Calculated properties

YBO3 [Cmcm], neutral O vacancy, site 4c at 0 0.88 0.25, O-rich / r2SCAN meta-GGA / defect formation enthalpy ΔH_f 6.27 eV
ordered SrCd0.5Zn0.5OSe [P3m1, no. 156], neutral selenium vacancy (VSe), Wyckoff position 1b at (1/3, 2/3, 0.81), in the Se-rich limit / r2SCAN meta-GGA / defect formation enthalpy ΔH_f 2.27 eV
Mg3MoO6 [R3, no. 146], neutral magnesium vacancy (VMg), lattice site 3a (0 0 0), μ_Mg at the Mg-rich limit / r2SCAN meta-GGA / defect formation enthalpy ΔH_f 8.19 eV
Ba4GaSbO8 [Cmmm, no. 65], neutral antimony vacancy (VSb), Sb-rich regime / r2SCAN meta-GGA / defect formation enthalpy ΔH_f 9.85 eV